Simulation summary

- monoclinic Ge7Si5 (Cm, No. 8), neutral Si vacancy (site 4 of 5), 36-atom cell: PBEsol mean outward shift of the defect site's first shell of neighbours -0.547 Å, largest shift of a host atom 2.036 Å
- CaCu5-type Cu5Y (P6/mmm, No. 191), neutral Y vacancy, 36-atom cell: r²SCAN mean outward shift of the defect site's first shell of neighbours -0.036 Å, largest shift of a host atom 0.215 Å
- antifluorite dirubidium sulfide, neutral S vacancy, 24-atom cell: PBE mean outward shift of the defect site's first shell of neighbours 0.123 Å, largest shift of a host atom 0.123 Å
- TiNb2Mo4 (Cm), neutral Nb-on-Ti antisite, 28-atom cell: PBEsol mean outward shift of the defect site's first shell of neighbours 0.007 Å, largest shift of a host atom 0.028 Å
- rhombohedral AgCu3Mg2 (R-3m, No. 166), neutral Cu on the Ag site, 24-atom cell: LDA mean outward shift of the defect site's first shell of neighbours -0.081 Å, largest shift of a host atom 0.093 Å
- trigonal WNb3Hf2N6 (P3m1, No. 156), neutral Nb vacancy (site 2 of 3), 48-atom cell: PBE mean outward shift of the defect site's first shell of neighbours 0.064 Å, largest shift of a host atom 0.091 Å
- monoclinic GeSi3 (P2/m, No. 10), neutral Si vacancy (next to 4 Si), 32-atom cell: PBEsol mean outward shift of the defect site's first shell of neighbours -0.582 Å, largest shift of a host atom 2.110 Å
- rhombohedral AlInNSb (R3m, No. 160), neutral Sb vacancy, 28-atom cell: r²SCAN mean outward shift of the defect site's first shell of neighbours -0.450 Å, largest shift of a host atom 0.529 Å
- tetragonal Ga4P3As (P-4m2, No. 115), neutral Ga on the P site (site 2 of 2), 32-atom cell: PBE mean outward shift of the defect site's first shell of neighbours 0.088 Å, largest shift of a host atom 0.089 Å
- Hg2SSe (P3m1), neutral Se vacancy, under -0.75% of biaxial strain in the (0001) plane, 36-atom cell: PBE mean outward shift of the defect site's first shell of neighbours 0.523 Å, largest shift of a host atom 0.556 Å
- ringwoodite (dimagnesium silicate), neutral Mg vacancy, 28-atom cell: r²SCAN mean outward shift of the defect site's first shell of neighbours 0.094 Å, largest shift of a host atom 0.124 Å
- InAl2BP4 (P3m1), neutral Al vacancy (site 1 of 2), 32-atom cell: r²SCAN mean outward shift of the defect site's first shell of neighbours -0.138 Å, largest shift of a host atom 0.281 Å